DFT results

Ir (Im-3m) by PET-OMat-S (machine-learned potential) -> E − E_fcc 650.1 meV per atom
rhombohedral ordered Ta0.25Nb0.75Co2 (R3m, No. 160), -0.8% uniaxial strain along [0001] by PBE -> lattice parameter a 4.762 Å, c 23.09 Å, crystal density 10.23 g cm⁻³, average nearest-neighbor distance ⟨d_NN⟩ 2.491 Å, shortest bond length from Co to its first coordination sphere 2.356 Å, distance from Co to its farthest first-shell neighbor 2.394 Å
cubic Sc3TiN4 (Pm-3m, No. 221) by PBE -> N(E) within ~0.2 eV of E_F 0.169 states/eV per atom
tetragonal PbSnO2S (P4/mmm, No. 123) by PBE (remark: doubtful) -> N(E) within ~0.2 eV of E_F 0.081 states/eV per atom
CdGeAs4P2 (P-6m2), at 12 GPa by PET-OMAD-S (machine-learned potential) -> volume per atom 16.8 Å³/atom
nitratine (NaNO3) (R-3c) by PBEsol+D3(BJ) -> average electron effective mass 2.41 mₑ
Na2AuAlCl6 (P4/mmm) by PBEsol -> volume per atom 25.2 Å³/atom
cubic TiSi3Ge4 (P-43m, No. 215) by PBEsol -> bulk modulus B_0 74 GPa
monoclinic Hf2Ti5N7 (C2/m, No. 12), C2/m order with 43% unlike pairs by LDA (VWN) (remark: doubtful: it includes the strain energy of another functional's geometry) -> energy relative to the C2/m ordering with 52% unlike pairs -4.919 meV per atom
ScGaO3 (R3c), on the lattice of InGaO3 by PET-OMAD-S (machine-learned potential) -> min. optical phonon freq. at Γ (imag. as negative) 144.6 cm^-1
monoclinic ordered Sn0.5GeSi1.5N4 (Pm, No. 6), -1% uniaxial strain along [010] by PET-OMat-S (machine-learned potential) -> strain energy E_s 1.357 meV per atom, uniaxial stress (+ tensile, − compressive) -3.669 GPa
trigonal ZrSnSe4 (P-3m1, No. 164), +2.4% biaxial strain in the (0001) plane by PBE+D3(BJ) -> calculated energy gap 0.21 eV
tetragonal ordered MnGa0.5Al0.5In (P4mm, No. 99) by LDA (remark: not the ground state; doubtful: the result may owe much to the strain of another method's geometry) -> magnetization M 1.02 μB/atom
triclinic ordered Sn0.25Si0.25Ge0.5O2 (P-1, No. 2), +0.5% biaxial strain in the (001) plane by PBEsol -> average electron effective mass 0.21 mₑ
monoclinic ordered InP0.75As0.25 (Cm, No. 8) by GFN1-xTB (tight binding) -> elastic-constant Debye temperature T_D 239.7 K
plumbous oxide (PbO), 2D sheet by HSE03 -> calculated energy gap 3.31 eV